Calculated properties

An O atom (bonded to 3 In and 1 Zn; 2.97 Å from the defect) at interstitial H (charge +1; as a hydroxyl; nearest metals Zn at 2.4 Å, Ga at 2.4 Å, In at 2.4 Å, Ga at 2.8 Å and In at 2.8 Å) in amorphous In-Ga-Zn-O (In:Ga:Zn = 1:2:1) was studied in LAK on r²SCAN geometries (remark: such values missed their lab check; a learned potential made the glass), where its NQCC C_Q for ¹⁷O equals -2.29 MHz.

Within optB88-vdW//rev-vdW-DF2, Al(CH3CH(CH2)CH3)(CH3CH(CH3)O) adsorbed on Al-terminated γ-TiAl(110) (remark: the same calculation in rev-vdW-DF2 missed its lab check) is found to have a formation energy (reference phases: Al(s), CH$_{4}$(g), H$_{2}$O(g), H$_{2}$(g)) of 1.62 eV.

Within LAK on r²SCAN geometries, an O atom (bonded to 1 In and 2 Ga; 3.64 Å from the defect) at interstitial H (charge -1; as a hydroxyl; nearest metals Ga at 2.2 Å, Ga at 2.3 Å, Ga at 2.6 Å, Zn at 2.7 Å and Ga at 2.8 Å) in amorphous InGaZnO$_{4}$ cooled from the melt at 270 K/ps (remark: such values missed their lab check; a learned potential made the glass; metals trap two of the electrons, and in HSE06 such forms are almost never as stable as charge +1; includes a lasting rearrangement of the glass) is found to have a NQCC C_Q for ¹⁷O of 4.92 MHz.

Within ωB97X-D3(BJ), gaseous Al(OH) (name: hydroxoaluminium) is found to have a harmonic vibrational wavenumber (mode 1 of 4, in increasing order) of 84 1/cm, a harmonic vibrational wavenumber (mode 2 of 4, in increasing order) of 89 1/cm, a harmonic vibrational wavenumber (mode 3 of 4, in increasing order) of 849 1/cm and a harmonic vibrational wavenumber (mode 4 of 4, in increasing order) of 4042 1/cm.

Within r²SCAN on r²SCAN+rVV10 geometries, the adsorbed product of the step O-H* + O-SiMe2(NMe2)* → (O)2SiMe2* + HNMe2 (earlier: SiMe2(NMe2)2 binds at O-H and loses NMe2 as HNMe2) on SiO$_{2}$ (amorphous, 4.1 surface OH per nm²) (coverage 0.69 per nm²) (remark: one small patch, and a learned potential made the glass; the surface is metastable, as it has a lower form; the product may have lower forms) is found to have a change in vacuum level on adsorption (after minus before) of -0.29 eV.

Within transition-state theory on RPBE//r²SCAN+rVV10, the reaction AsH3(g) → AsH2* + H* (dissociative adsorption) at the two atoms of one dimer (bare Si and bare Si) on clean Si(001)-2×1, with one As atom in the nearest like top site that isn't bonded to the site (2.36 nm² cell) (remark: r2SCAN+rVV10 missed its lab check on barriers; a lower path may exist; the adsorbed state is at another site) is found to have a log₁₀ of the first-order rate constant for reaction from the adsorbed state, in s⁻¹, at 400 °C of 8.7, a log₁₀ of the first-order rate constant for reaction from the adsorbed state, in s⁻¹, at 600 °C of 9.6, a log₁₀ of the first-order rate constant for reaction from the adsorbed state, in s⁻¹, at 800 °C of 10.1 and a log₁₀ of the first-order rate constant for reaction from the adsorbed state, in s⁻¹, at 1000 °C of 10.5.

vacancy-compensated Eu-doped Pca2₁ Hf$_{0.5}$Zr$_{0.5}$O$_{2}$, Eu on 6.25% of cation sites and vacancies on 1.56% of O sites (stress-free, one quasi-random Hf15Zr15Eu2O63 cell, single domain, axis 1 the long one and 3 along the polarization as counted from fluorite) was studied in LDA (remark: not checked against measurements), where its elastic tensor component C$_{11}$ equals 391 GPa, its elastic tensor component C$_{22}$ equals 383 GPa, its elastic tensor component C$_{33}$ equals 370 GPa, its elastic tensor component C$_{23}$ equals 131 GPa, its elastic tensor component C$_{13}$ equals 131 GPa and its elastic tensor component C$_{12}$ equals 163 GPa.

TiO$_{2}$ in the anatase structure with 1 interstitial Mg accompanying 1 Mg-for-Ti substitution per 8 formula units (lowest arrangement found, stress-free, space group P1, the ideal anatase cell's axes a ≤ b) was studied in PBEsol on r²SCAN+rVV10 geometries (remark: this method missed its lab check), where its optical dielectric constant along the a axis equals 6.09, its clamped-ion permittivity along the b axis equals 5.79 and its optical permittivity ε$_{∞}$ along c equals 5.53.